Simulation summary

- substitutional Ni on the Ir site at the Σ3 (112)[1-10] symmetric tilt grain boundary of CsCl-type IrAl, substituting for Ir 1.4 Å from the boundary plane, one solute atom per 0.88 nm²: DFT-r2SCAN (remark: not checked against measurements) bulk-to-segregation-site energy difference for the solute, substitutional in bulk IrAl as reference (negative = exothermic segregation) -0.32 eV